First-principles data

Calculations on Ba2SBr2 in R-3m with rev-vdW-DF2 yield an average electron effective mass of 0.76 m0.

With HSE06 hybrid DFT, we obtain for Sr3Lu4O9 in R3 a cell length a of 5.882 Å, a c of 24.87 Å, a theoretical density of 7.397 g/cm3 and an average distance from each atom to its closest neighbor of 2.241 Å.

Calculations on BaCaMg4As4 in Cmmm with HSE06 hybrid DFT yield a mean atomic volume of 24.5 Å³/atom.

With vdW-DF-cx, we obtain for Fe2Ga2O5 in P-3m1 (spins ferromagnetic) a magnetic moment of 0.91 μB/atom.

With LAK, we obtain for AlB4N5 in I-4m2 a calculated direct gap E_g,dir of 4.731 eV.

Calculations on Ba3GaAlSn2 in Imm2 with BEEF-vdW yield an enthalpy of formation of -0.58 eV per atom.

Calculations on MoCo3Si2 in P4/mmm (at the lattice parameters of MoRu3Si2) with r2SCAN meta-GGA yield an elastic tensor component C13 of 71.92 GPa, an elastic tensor component C33 of 186.6 GPa, an elastic tensor component C44 of 43.38 GPa, a largest local magnetic moment (spin contribution) of 1.092 Bohr magnetons, a ν_H of 0.299 and a polycrystalline longitudinal sound velocity of 4.950 km s⁻¹.

With r2SCAN meta-GGA, we obtain for Rh5Al3 in Cmmm an enthalpy of formation of -0.79 eV per atom.